{"compound": "a-Si₃N₄ with 4.3 NH₂/nm² and 4.3 NH/nm²", "system": "(cyclopentadienyl)tris(dimethylamido)hafnium adsorbed on a full inhibitor layer of acetic acid (bound by AcOH + NH2* → C2H3O2* + NH3; 4.3 per nm²), less one molecule per cell,, supercell area 1.16 nm², p_gas = 10 Pa", "method": "transition-state theory on r²SCAN+rVV10", "remark": "not checked against measurements; one patch of a glass that a learned potential made; the slab has a lower form; with estimated vibrations", "log₁₀ of the equilibrium fractional surface coverage of the undissociated molecule at 250 °C, reactions excluded": -7.1}
{"compound": "amorphous SiO2 with 4.1 OH per nm²", "system": "H2 adsorbed on a full inhibitor layer of butylphosphonic acid (bound by BuPO3H2 + OH* → PC4H10O3* + H2O; 3.4 per nm²), 1.45 nm² cell, gas at 10 Pa", "method": "transition-state theory on optB88-vdW//r²SCAN+rVV10", "remark": "r2SCAN+rVV10 missed its lab check on layers' densities and losses; one patch of a glass that a learned potential made; the slab has a lower form", "log₁₀ of the equilibrium fractional surface coverage of the undissociated molecule at 250 °C, reactions excluded": -7.2}